DFT results

TaMoIrCo₅ (Amm2, #38) by SevenNet-0 (machine-learned potential) -> bulk elastic modulus 240 GPa